Formula & System & Functional & Remark & Result \\
\hline
a shorted capacitor of wurtzite Zn0.67Mg0.33O (0001) between Al-ended IrAl(001) electrodes & 8 cation planes thick, ordered alloy with zigzag chains of the rarer cation, CsCl-type IrAl strained to fit the film, single domain & LDA on r2SCAN+rVV10 geometries & not checked against measurements; the electrode is strained by up to 6.2%; an interface reacted; a band edge is near the Fermi level in r2SCAN+rVV10, so carriers may spill into the film & out-of-plane electric field in the film (negative if it opposes the polarization) 3.2 MV/cm \\
short-circuited W(110)/Hf$_{0.5}$Zr$_{0.5}$O$_2$(001)/W(110) capacitor with a polar Pca2_1 film & 8 cation planes thick, ordered alloy, bcc W strained to fit the film, abrupt single-domain model, polarization counted from cubic fluorite, with Hf in place of all the outermost cations at its top interface, polarized toward the top interface & TASK on r2SCAN+rVV10 geometries & not checked against measurements & out-of-plane electric field in the film (negative if it opposes the polarization) 2.8 MV/cm \\
shorted thin-film capacitor of wurtzite-structured Al$_{0.86}$Sc$_{0.14}$N(0001) with Nb-terminated NbN(111) as top and bottom electrodes & 8 cation planes thick, ordered alloy with zigzag chains of the rarer cation, rock-salt NbN strained to fit the film, abrupt single-domain model & TASK on r2SCAN+rVV10 geometries & not checked against measurements & out-of-plane electric field in the film (negative if it opposes the polarization) 6.6 MV/cm \\
ZrB$_2$(0001)/w-Zn$_{0.67}$Mg$_{0.33}$O(0001)/ZrB$_2$(0001) junction in short circuit with Zr termination of both electrodes & 8 cation planes thick, ordered alloy with zigzag chains of the rarer cation, AlB2-type ZrB2 strained to fit the film, single domain & RPBE on r2SCAN+rVV10 geometries & not checked against measurements; an interface reacted; sensitive to the k-mesh; carriers spilled into the film in r2SCAN+rVV10, so barriers and fields reflect a pinned band edge, not the interface & out-of-plane electric field in the film (negative if it opposes the polarization) 4.7 MV/cm \\
a shorted capacitor of polar (Pca21) Hf0.5Zr0.5O2 (001) between Mo(110) electrodes & 8 cation planes thick, ordered alloy, bcc Mo strained to fit the film, abrupt single-domain model, polarization counted from cubic fluorite, with 1 O added for each outermost cation at its top interface, polarized toward the top interface & RPBE on r2SCAN+rVV10 geometries & not checked against measurements & out-of-plane electric field in the film (negative if it opposes the polarization) 0.1 MV/cm \\
shorted capacitor of wurtzite Al0.67Sc0.33N (0001) on Pt(111) and under W-ended WN(0001) & 8 cation planes thick, ordered alloy with zigzag chains of the rarer cation, fcc Pt and NiAs-type WN strained to fit the film, abrupt single-domain model, polarized toward the top interface & PBEsol on r2SCAN+rVV10 geometries & not checked against measurements & out-of-plane electric field in the film (negative if it opposes the polarization) -1.7 MV/cm \\
(001)-oriented polar orthorhombic Hf$_{0.5}$Zr$_{0.5}$O$_2$ (space group Pca2_1) between short-circuited titanium-terminated TiN(111) electrodes & 8 cation planes thick, ordered alloy, rock-salt TiN strained to fit the film, single domain, polarization counted from cubic fluorite, with Si in place of all the outermost cations at its top interface, polarized away from the top interface & TASK on r2SCAN+rVV10 geometries & not checked against measurements; an interface reacted; the film became distorted at an interface & out-of-plane electric field in the film (negative if it opposes the polarization) -7.5 MV/cm \\
wurtzite Al$_{0.67}$Sc$_{0.33}$N(0001) capacitor with short-circuited W(110) electrodes & 8 cation planes thick, ordered alloy with zigzag chains of the rarer cation, bcc W strained to fit the film, abrupt single-domain model, with 1/3 N removed for each outermost cation at its top interface, polarized toward the top interface & TASK on r2SCAN+rVV10 geometries & not checked against measurements & out-of-plane electric field in the film (negative if it opposes the polarization) 0.8 MV/cm \\
ferroelectric orthorhombic (Pca2_1) Hf$_{0.5}$Zr$_{0.5}$O$_2$(001) sandwiched between RuAl(110) electrodes under short-circuit conditions & 8 cation planes thick, ordered alloy, CsCl-type RuAl strained to fit the film, abrupt single-domain model, polarization counted from cubic fluorite, with 1/2 O removed and 1/2 N added for each outermost cation at its top interface, polarized toward the top interface & r2SCAN+rVV10 & not checked against measurements & out-of-plane electric field in the film (negative if it opposes the polarization) 0.2 MV/cm \\
short-circuited capacitor of (100)-oriented tetragonal Hf$_{0.5}$Zr$_{0.5}$O$_2$ (space group P42/nmc) with (110)-oriented platinum electrodes & 8 cation planes thick, ordered alloy, clamped to the polar phase's lattice, pseudocubic indices, fourfold axis in the plane along the polar phase's long axis, fcc Pt strained to fit the film, abrupt single-domain model & LDA on r2SCAN+rVV10 geometries & not checked against measurements; the electrode is strained by up to 5.7%; an electrode reconstructed & out-of-plane electric field in the film (magnitude) 0.2 MV/cm \\
short-circuited Ru(0001)/HfO$_2$(111)/Ru(0001) capacitor with a polar Pca2_1 film & 6 cation planes thick, hcp Ru strained to fit the film, abrupt single-domain model, polarization counted from cubic fluorite, with 1/2 O removed and 1/2 N added for each outermost cation at its top interface, polarized toward the top interface & r2SCAN+rVV10 & not checked against measurements & out-of-plane electric field in the film (negative if it opposes the polarization) -0.8 MV/cm \\
wurtzite Al$_{0.67}$Sc$_{0.33}$N(0001) capacitor with short-circuited Mo(110) electrodes & 8 cation planes thick, ordered alloy with zigzag chains of the rarer cation, bcc Mo strained to fit the film, abrupt single-domain model, with 1 N removed and 1 O added for each outermost cation at its top interface, polarized toward the top interface & LDA on r2SCAN+rVV10 geometries & not checked against measurements & out-of-plane electric field in the film (negative if it opposes the polarization) 0.0 MV/cm \\